Computed values

Q: What does transition-state theory on r2SCAN+rVV10 give for one HF molecule in amorphous SiO2 of low density (at one cell's bottleneck, in a ring of 9 Si and 9 O atoms, centred 2.56 Å from the nearest atom of the undisturbed glass, closest contact H to O 2.08 Å) (remark: not checked against measurements; the glass is a bond-switching model; a lower path may be missing; uncertain by an order of magnitude or more; a real film may be far more permeable)?
A: The cell-specific log10 permeability (mol/(m s Pa), dilute gas, T = 200 °C) is -12.0, the cell-specific log10 permeability (mol/(m s Pa), dilute gas, T = 400 °C) is -12.5 and the cell-specific log10 permeability (mol/(m s Pa), dilute gas, T = 900 °C) is -12.9.